Simulation summary

DFT (PBEsol) run on IrCoCu2Al4 in Cmm2, neutral Ir vacancy, 32-atom cell, from the pure elements finished: ΔEf = 3.29 eV
DFT (PBEsol) run on MgAg6Cl8 in I4/mmm, Se substituting for Cl (6-fold site), 1 in 16 finished: energy of substitution = 1.15 eV
DFT (PBEsol) run on Heusler Ru2TiSn in Fm-3m (remark: doubtful) finished: near-Fermi-level density of states (DOS, window half-width ≈ 0.2 eV) = 0.134 states/eV per atom
DFT-LDA run on LiZnP (lithium zinc phosphide) in F-43m, Mg_Li defect, 1 in 16 finished: energy of substitution = 1.85 eV
DFT (PBEsol) run on SiSSe, sheet (remark: doubtful) finished: ionisation energy = 5.87 eV
r2SCAN+D3(BJ) run on ordered Zr0.5Ti0.5Se1.5Te0.5 in Pm, Al_Ti defect, 1 in 4 finished: energy of substitution = 1.82 eV
DFT (PBEsol) run on AgCrS2 (silver chromium disulfide) in R3m, Vac_S (q = 0) defect (6-fold site), 28-atom cell finished: average outward breathing displacement of the defect's nearest neighbours = -0.193 Å, largest host-atom relaxation distance = 0.448 Å
DFT (PBEsol) run on ordered Sn0.5Si0.5O2 in Cmmm, Vac_Sn (q = 0) defect, 24-atom cell (remark: doubtful: the moment doesn't fit the electron count, so bands are partly filled on this k-mesh) finished: total magnetic moment per cell = 1.004 Bohr magnetons, maximum site-projected spin moment = 0.142 Bohr magnetons
DFT (PBEsol) run on ordered Sn0.5Si0.5C in Imm2 finished: near-Fermi-level density of states (DOS, window half-width ≈ 0.4 eV) = 0.327 states/eV per atom
DFT (PBE) run on Ni2H(11-20) surface in R-3m, 6.4 Å film finished: height difference between the highest and lowest nuclei in the film = 5.088 Å, shortest nearest-neighbor distance = 1.731 Å
DFT (PBEsol) run on TiTaAl4(010) surface in Amm2, 3.9 Å film finished: vacuum work function = 4.22 eV
DFT (PBEsol) run on Hf5ZrN6 in P2/m, neutral N interstitial, 24-atom cell, from the pure elements (remark: doubtful) finished: ΔEf = 3.00 eV
WC run on ilmenite-type magnesium metagermanate, Vac_Mg (q = 0) defect, 40-atom cell, from the pure elements (remark: doubtful: it includes the strain energy of another functional's geometry) finished: ΔEf = 9.27 eV
DFT (PBEsol) run on SnGe2Se2Te(11-20) surface in P3m1, 8.3 Å film finished: calculated direct gap Eg,dir = 0.876 eV
DFT (PBEsol) run on Si2CGe in P3m1, Si_Ge (q = 0) defect (site 1 of 2), 32-atom cell finished: near-Fermi-level density of states (DOS, window half-width ≈ 0.4 eV) = 0.178 states/eV per atom
PBE0 run on Cd2AsBr in P3m1, Sb substituting for Cd (4-fold site), 1 in 18 finished: maximum site-projected spin moment = 0.621 Bohr magnetons
DFT-LDA run on ZrTiCSe in R3m finished: near-Fermi-level density of states (DOS, window half-width ≈ 0.4 eV) = 0.377 states/eV per atom
SevenNet-0 (machine-learned potential) run on HfTa2C3 in P-3m1, (10-10) surface, 5.5 Å film finished: surface energy = 3.51 J/m2
PW91 run on ZnAl2 in P-3m1 finished: near-Fermi-level density of states (DOS, window half-width ≈ 0.2 eV) = 0.337 states/eV per atom, mean Fermi velocity ⟨vF⟩ = 13.20 10⁵ m/s
DFT (PBE) run on InScGaAlO6 in Cm finished: ρ = 4.791 g/cm3, mean distance to the closest neighbouring atom = 1.882 Å, a-axis length = 12.99 Å, unit-cell edge length b = 3.200 Å, unit-cell edge length c = 6.008 Å, angle between the a and c axes of the conventional cell = 101.9 deg
DFT (PBE) run on SnHfGe2 in R3m finished: a-axis length = 4.345 Å, unit-cell edge length c = 21.65 Å, ρ = 6.227 g/cm3, mean distance to the closest neighbouring atom = 2.670 Å, shortest nearest-neighbor distance = 2.653 Å
DFT-LDA run on Ga3Al3AsSb5 in P1 finished: a-axis length = 4.251 Å, unit-cell edge length b = 7.362 Å, unit-cell edge length c = 11.23 Å
DFT (PBEsol) run on WTiV2O8 in Pm finished: average distance from V to its 6 nearest neighbors = 1.949 Å
DFT (PBEsol) run on ZrMoIr2Si2(010) surface in Pmc2_1, 14.5 Å film finished: vacuum work function = 3.90 eV